| Compound | Symmetry | Functional | Calculated band gap [eV] | measured |
|---|---|---|---|---|
| La₂WO₇ | C2/c | r²SCAN+rVV10 | 3.04 | - |
| VO2 | Pmma | HSE06 | 1.91 | VO2 (phase not stated): band gap 0.67 eV (semiconducting state, below transition) |
| ZrNH | P-62m | HSE06 | 1.89 | - |
| LaAsS | Pnma | HSE06 | 0.59 | - |
| Ruddlesden-Popper SnBa₂O₄ | I4/mmm | GW (G0W0@HSE06) | 5.28 | - |
| BaVSe4 | P1 | r²SCAN | 0.42 | - |
| AgPdFe₂ | P4/mmm | r²SCAN | 0.00 | - |
| Ru₂SrTe₅ | I4/mcm | r²SCAN | 0.00 | - |
| TiSbCO5 | P21/c | r²SCAN+U+rVV10 | 2.57 | - |
| Ni2InGaO5 | Cmcm | r²SCAN+U | 2.21 | - |
| Rb2PdCr2Te2Se2 | Fmm2 | HSE06 | 1.42 | - |
| InLiSe₂ | Pmc2₁ | HSE06 | 2.30 | InLiSe2 (Pna21): band gap 2.83 eV (298 K) |
| Li₃WO₅H | Cc | r²SCAN | 3.23 | - |
| Sc₂O₃ | Immm | r²SCAN | 3.85 | Sc2O3 (Ia-3): band gap 6.0 eV (approximate) |
| Hf₂CoLaN₄ | Cmcm | r²SCAN | 0.00 | - |
| MnLiSe₂ | I4₁/amd | r²SCAN | 0.00 | - |
| Ru₃Ca₄SbO₁₄ | R3̄m | HSE06 | 0.86 | - |
| PdNiMg₅O₈ | Immm | HSE06 | 1.00 | - |
| FeMn₂LaCa₂O₉ | P3̄c1 | r²SCAN+U | 1.97 | - |
| WMo3N6 | P63/mcm | r²SCAN | 0.00 | - |
| TcReHf₄Ba₆O₁₈ | P2/m | HSE06 | 1.84 | - |
| hexagonal Ge₂Sb₂Te₅ | P3̄m1 | r²SCAN+D4 | 0.35 | optical gap 0.5 eV (hexagonal) |
| Fe₃Tl₂CsO₆ | P2₁ | HSE06 | 3.26 | - |
| NiLa₂Ba₂As₄ | P6̄m2 | r²SCAN | 0.00 | - |